Computed values

amorphous indium gallium oxide with an atomic In:Ga ratio of 1:2, Ga atom (bonded to 4 O at 1.77 to 1.89 Å), undefected host, quenched structure no. 5 by r2SCAN (remark: such values missed their lab check; a learned potential made the glass; the sign means little, as η is near 1) => ⁷¹Ga C_Q -21.9 MHz, asymmetry ηQ of the quadrupole coupling tensor 0.91
unpassivated germanium (100) in the p(2×2) tilted-dimer structure, surface Ge atom (bonded to 3 Ge, and to Al of the adsorbate; 0.3 Å below the adsorbate-free surface's top heavy atom; one of 2 alike) beside the adsorbed product of the step AlMe2* → AlMe* + Me* (earlier: AlMe3 monomer dissociates at its bond to Me), adsorption density 0.78 nm⁻² by r2SCAN on r2SCAN+rVV10 geometries (remark: the product may have lower forms) => atoms-in-molecules (AIM) charge on Ge in the ground state -0.54 e, net Bader charge of the core-ionized germanium atom, core-hole charge included -0.78 e
alpha-aluminum(III) oxide (R-3c), tungsten interstitial defect, net spin moment: 1 μB for charge +3, 2 μB for charge +2, metastable defect configuration for charge +3 by r2SCAN (remark: one charge is never the lowest (negative U); the same atoms are lower as another defect; this method missed its lab check) => triple donor level (2+/3+) above Ev 2.36 eV, triple donor level (2+/3+) below Ec 4.79 eV
GaN(0001):OH/H2O (3:1 over the surface Ga atoms), reaction O-H* + Si2Cl6 → O-Si(SiCl3)Cl2* + HCl (first ligand exchange; SiCl3 = trichlorosilyl), surface supercell of 1.05 nm² by transition-state theory on rev-vdW-DF2//r2SCAN+rVV10 (remark: r2SCAN+rVV10 missed its lab check on barriers; the polar slab has an unscreened field) => log10 r (r in s⁻¹ per free site), from the gas phase at 1 Torr and 100 °C -3.7, log10 r (r in s⁻¹ per free site), from the gas phase at 1 Torr and 200 °C -3.0, log10 r (r in s⁻¹ per free site), from the gas phase at 1 Torr and 300 °C -2.6, log10 r (r in s⁻¹ per free site), from the gas phase at 1 Torr and 400 °C -2.2